Simulation summary

Calculations on the cadmium zinc telluride CdZn2Te3 in C222, no. 21 with AM05 yield a calculated smallest direct gap of 0.407 eV.
Experimentally, unstrained InS (orthorhombic, Pnnm) has a band gap of 2.07 eV (4.2 K). With HSE06@PBE, we obtain for the indium sulfide InS in P63/mmc, no. 194 (lattice fixed to that of InSe) a calculated band gap of 1.1 eV.
Calculations on La3NbO7 in Cmcm (-2.4% uniaxial strain along [100]) with PBEsol yield a calculated smallest direct gap of 3.097 eV.
With PBE, we obtain for SnGeO4 in Pmn21, no. 31 an energy of formation of -1.6 eV/atom.
With HSE06@PBE, we obtain for the cesium sodium lanthanum chloride Cs2NaLaCl6 in Fm-3m, no. 225 (lattice fixed to that of Cs2NaInCl6) a calculated band gap of 6.7 eV.
With rev-vdW-DF2, we obtain for PdWS2Se2 in P2/m, no. 10 a density of 7.011 g/cm³, a mean distance to the nearest neighbour of 2.458 Å, a lattice constant a of 5.669 Å, a lattice constant b of 3.342 Å, a lattice constant c of 6.405 Å and a β of the conventional cell of 90.78 °.
With PBE, we obtain for the lead strontium titanium oxide PbSrTi2O6 in P4/mmm, no. 123 (at p = 5 GPa) a calculated smallest direct gap of 1.616 eV.
Calculations on the indium aluminum oxide InAlO3 in R3m, no. 160 with PBE+D3(BJ) yield an energy of formation of -1.9 eV/atom.